Computed values

## beryllium cadmium oxide (Be3CdO4) (Amm2, orthorhombic)
vdW-DF results
calculated E_gap: 2.20 eV

## wurtzite gallium arsenide(10-10) surface (P6_3mc, hexagonal), 3.5 Å thick film
rSCAN results
CBM depth below vacuum: 3.51 eV
measured: GaAs (F-43m): electron affinity 4.07 eV (300 K)

## PbSiCS (R3m, rhombohedral), two-dimensional (2D) nanosheet, 1-layer-thick film
revPBE+D3(BJ)+SOC results
m_h* (harmonic average over directions): 0.546 m_0

## hessite (silver telluride), neutral interstitial Cu atom, 24-atom supercell
r²SCAN+SOC results
density of states within about 0.4 eV of the Fermi energy: 0.126 states/eV per atom

## Zn5CdS6 (P31m)
PBE results
one-third of the trace of the high-frequency dielectric tensor: 5.901
directionally averaged long-wavelength refractive index: 2.429

## Cu2InAl3 intermetallic (Fmm2, orthorhombic), (110) slab, 4.3 Å thick film
PBEsol results
E_surf: 1.12 J/m^2

## B2NP (P3m1, trigonal)
PET-OMAD-S (machine-learned potential) results
V/N: 8.7 Å³/atom

## ZnCdIn4O8 (F-43m)
PBE results
heat of formation: -1.48 eV per atom